DFT results

tetragonal MoSi2(110) surface (Mo/Si-terminated) containing one Pt-on-Si point defect at a depth of 4.5 Å
functional: BEEF-vdW on rescaled rev-vdW-DF2 geometries
remark: the same calculation in rev-vdW-DF2 missed its lab check on pure metals
substitution energy (Pt taken from solid Pt, Si returned to solid Si): 2.37 eV

Ag_Ti in TiSi(210) (Si/Ti-terminated, site depth 5.1 Å), axes b < c < a
functional: rev-vdW-DF2
remark: this method missed its lab check on pure metals
substitution energy (Ag taken from solid Ag, Ti returned to solid Ti): 3.26 eV

Rh_Ti in TiSi2(131) (C54 phase, Si/Ti termination, site depth 4.6 Å), axes a < b < c
functional: rev-vdW-DF2
remark: this method missed its lab check on pure metals
substitution energy (Rh taken from solid Rh, Ti returned to solid Ti): 0.41 eV